Computed values

[HSE06] monoclinic ordered TiW0.5Mo0.5C2 (C2/m, No. 12): ΔHf = -0.53 eV/atom